Computed values

Compound	Space group	Case	Theory	Result
CaPd2Sb2	P4/nmm	-	r2SCAN meta-GGA	interband contribution to ε2 at 3 eV 9.1; interband contribution to ε2 at 5 eV 7.4
monoclinic Ag3PbBr2F6	C2/m, monoclinic	-	r2SCAN meta-GGA	intraband plasma frequency 1.25 eV; √⟨v_F²⟩ 1.77 ×10⁵ m/s; ρ0 × λ 58.1 ×10⁻¹⁶ Ω m²; plasma frequency along the direction where it is lowest 0.85 eV; Drude plasma energy (maximum over directions) 1.61 eV; product of resistivity and electron mean free path along the most favourable axis 37.9 ×10⁻¹⁶ Ω m²
Sr2PaNpS6	P21/c	-	r2SCAN+rVV10	average QTAIM charge of Sr 1.57 e; average QTAIM charge of Pa 2.35 e; average QTAIM charge of Np 1.91 e; average QTAIM charge of S -1.23 e
orthorhombic LiTl2AgSe2	Ibam, orthorhombic	-	r2SCAN+rVV10	mean atomic volume 24 Å³ per atom
rhombohedral K3Np3HfS8	R-3m, rhombohedral	Np-237 Mossbauer data	r2SCAN+rVV10	chemical isomer shift of neptunium with respect to NpAl2 21 mm/s
orthorhombic CuPd2PtO6	Cmmm, orthorhombic	-	r2SCAN meta-GGA	total DOS at the Fermi energy calculated with SOC 0.13 per eV per atom
Li2Mg3Cl8	C2/m	-	r2SCAN meta-GGA	m* of holes at 20° from the normal to (100) 0.96 mₑ; hole effective mass along the b axis 4.8 mₑ; hole mass 20° off the c-axis 8.6 mₑ
BaSm2CoO5	Immm	-	r2SCAN+U	Pugh ratio (K/G) 2.14; P-wave velocity VP 5.49 km s⁻¹; transverse sound velocity 2.94 km s⁻¹; mean acoustic wave velocity 3.29 km s⁻¹; Debye temperature θD 401 K; theoretical minimum κL 1.1 W/(m·K)